InAu₃ [Pmmn], at the r2SCAN equilibrium geometry, lattice constants ordered a < c < b; LAK; ballistic-limit conductance per cross-sectional area, current crossing the (001) plane: 0.736 ×10¹⁵ S/m²; ballistic-limit conductance per cross-sectional area, current crossing the (100) plane: 0.831 ×10¹⁵ S/m²; ballistic-limit conductance per cross-sectional area, current crossing the (010) plane: 0.817 ×10¹⁵ S/m²; ballistic-limit conductance per cross-sectional area, current crossing the (110) plane: 0.842 ×10¹⁵ S/m²; ballistic-limit conductance per cross-sectional area, current crossing the (101) plane: 0.812 ×10¹⁵ S/m²; ballistic-limit conductance per cross-sectional area, current crossing the (011) plane: 0.783 ×10¹⁵ S/m²
Cu₆Sr₂P₅ [I4/mmm], at the r2SCAN equilibrium geometry; PBEsol; ballistic-limit conductance per cross-sectional area, current crossing the (001) plane: 0.219 ×10¹⁵ S/m²; ballistic-limit conductance per cross-sectional area, current crossing the (100) plane: 0.287 ×10¹⁵ S/m²; ballistic-limit conductance per cross-sectional area, current crossing the (110) plane: 0.282 ×10¹⁵ S/m²; ballistic-limit conductance per cross-sectional area, current crossing the (101) plane: 0.289 ×10¹⁵ S/m²; ballistic-limit conductance per cross-sectional area, current crossing the (111) plane: 0.283 ×10¹⁵ S/m²